Computed values

trigonal ordered CuGa₀.₅Al₀.₅O₂ in P3̄m1, uniaxially strained by +1% along [112̄0] by DFT-PBEsol -> strain energy 0.674 meV/atom, uniaxial tensile stress (negative in compression) 2.264 GPa